Computed values

Within optB88-vdW//rev-vdW-DF2, the dissociation of adsorbed POF3 into adsorbed PF3 and O on Pt(111) (remark: not checked against measurements) is found to have a reaction energy (each species adsorbed separately) of 0.09 eV.